formula  space group  case  functional  remark  result
Co(0001) (clean) vs. a-SiO2 (4.1 OH nm⁻²)  -  initial uptake of dicarbonyl(methylcyclopentadienyl)(nitrosyl)molybdenum with no inhibitor, partial pressure of the precursor: 10 Pa  transition-state theory on optB88-vdW//r2SCAN+rVV10 (no better than guessing on published processes)  r2SCAN+rVV10 missed its lab check on sticking probabilities; first steps on ideal surfaces, not a film's selectivity; one patch of a glass that a learned potential made; the slab has a lower form; this approach missed its lab check on selectivity; uptake on Co(0001) may be too high  base-10 logarithm of the uptake rate on Co(0001) relative to SiO2 at 250 °C 9.9; base-10 logarithm of the uptake rate on Co(0001) relative to SiO2 at 350 °C 9.1
MoOI4 adsorbed on Si-terminated tetragonal MoSi2(112)  -  -  rev-vdW-DF2  this method missed its lab check; the surface itself rearranges; some starts fell apart, so it may be short-lived  adsorption energy E_ads (negative = bound) -4.10 eV; E_form using solid Mo and HI, H2O and H2 gases as references -5.08 eV
diamond cubic Si  Fd-3m  Mn on Si's site, charge 0, spin 3/2, about C3v symmetry  r2SCAN on HSE06 geometries  may be spin-contaminated  sum of Mn atomic spin populations 3.87 electrons; sum of Si atomic spin populations -0.87 electrons
the reaction SiF2* → SiF* + F* on Ir(211)  -  -  RPBE//rev-vdW-DF2  -  Ea from the adsorbed reactant 0.94 eV; ETS relative to the gas-phase reactant -1.94 eV
rutile SnO2 STGB with boundary plane (112) and tilt axis [1-10]  -  -  DFT (PBEsol)  from thin grains and few k-points, so it can be tenths of an eV off  highest occupied level relative to the bulk valence band maximum 0.21 eV; lowest empty level relative to the bulk CBM -0.15 eV
a-SiO2, surface OH number density = 4.1 per nm²  -  etch step (*O)3Si(OH) + HF(g) + NH3(g) → (*O)2SiF(OH) + *OH + NH3(g) (HF breaking the Si-O back bond, with NH3 as the proton's relay), initial first coordination shell of one Si: four O neighbors at 1.60, 1.63, 1.64, 1.64 Å, in-plane cell area 1.45 nm²  r2SCAN+rVV10  this method missed its lab check on barriers; a better way to the gas may need less; a higher saddle may lie on the way; one patch of a glass that a learned potential made; one site of one small amorphous model; the saddle covers only a later part of the step; the surface is metastable, as it has a lower form  effective activation energy Ea,eff (largest uphill climb from any state to a later one, desorption included) 0.91 eV
an extra Al atom in borosilicate glass with four B to 15 Si  -  Fermi level at mid-gap  PBEsol on r2SCAN geometries  not checked against measurements; the glass is a bond-switching model  charge state with the lowest formation energy 1 e
monoclinic HfO2  -  point defect Mg_Hf, charge -1, spin 1/2, about C1 symmetry, nucleus: Hf with 7 O at 2.04 to 2.23 Å, 2.23 Å from the atom with the most spin  hybrid DFT (HSE06)  this charge is never the stable one; the isotropic part lacks core polarization  ¹⁷⁷Hf principal hyperfine coupling constant (smallest in magnitude) -14.9 MHz; ¹⁷⁷Hf A-tensor eigenvalue of intermediate magnitude -15.7 MHz; principal component of A(¹⁷⁷Hf) with the largest absolute value -17.5 MHz